## RbCaPO<sub>4</sub> in P2<sub>1</sub>/m, No. 11
r2SCAN with spin–orbit coupling results
valence-band spin splitting Δ<sub>v</sub>: 0.00 meV
α (VB spin splitting): 0.00 eV Å
spin-orbit-induced spin splitting in the conduction band: 0.00 meV
k-linear conduction-band spin-splitting coefficient: 0.00 eV Å

## Mo<sub>2</sub>Pd<sub>6</sub>Pt in C2/m, No. 12
r2SCAN meta-GGA results
heat of formation: -0.1 eV/atom